Calculated properties

Formula; Symmetry; System; Functional; Remark; Result
Ni2Si; Pnma; vacancy-mediated tantalum diffusion, at a Ni lattice site with a paired Ni vacancy, cell axes ordered b < a < c, rich limits bounded by the pure elements or by spontaneously forming vacancies, no competing compounds included; optB86b-vdW on r2SCAN geometries; "the same calculation in r2SCAN missed its lab check; diffusion in real samples may be far faster"; "activation energy for diffusion including vacancy formation in the nickel-rich limit 2.61 eV; activation energy for diffusion including vacancy formation in the silicon-rich limit 1.80 eV"
ScAl; Pm-3m; vacancy-mediated bismuth diffusion, initial Bi substitution on the Sc sublattice with an Sc vacancy, most stable pair places Bi on an Al site, chemical-potential bounds set by the pure elements or zero vacancy formation energy, no other compounds considered; RPBE on r2SCAN geometries; "the same calculation in r2SCAN missed its lab check; the whole cell distorts, so it may depend on the cell's size; may not be converged with the cell's size; an upper bound; diffusion in real samples may be far faster"; "activation energy for diffusion including vacancy formation in the scandium-rich limit 1.86 eV; activation energy for diffusion including vacancy formation in the aluminum-rich limit 1.00 eV"